Within r2SCAN+rVV10, TaW6Ru (P4/mmm) is found to have a ΔEf of 0.04 eV atom⁻¹.

CsTaAs2O8 (C2/m) was studied in DFT (r2SCAN), where its ΔEf equals -2.04 eV atom⁻¹.

CuAgPO3 (Pc) was studied in hybrid DFT (HSE06), where its ΔEf equals -1.26 eV atom⁻¹.

GeS3 (P21/m) was studied in rev-vdW-DF2, where its ΔEf equals -0.22 eV atom⁻¹.

CaLaGaSi (Amm2) was studied in PET-OMat-S (machine-learned potential), where its ΔEf equals -0.61 eV atom⁻¹.

Within SevenNet-0 (machine-learned potential), SrMnGa (P4/nmm) is found to have a ΔEf of -0.11 eV atom⁻¹.

Cu2CaSiSSe3 (Cm) was studied in DFT (r2SCAN), where its ΔEf equals -0.86 eV atom⁻¹.

Within SevenNet-0 (machine-learned potential), Sn3Hf3C4Ge2 (Pmm2) (remark: doubtful: it relaxed to a cell whose proportions differ from the given one's by over 8%) is found to have a ΔEf of 0.12 eV atom⁻¹.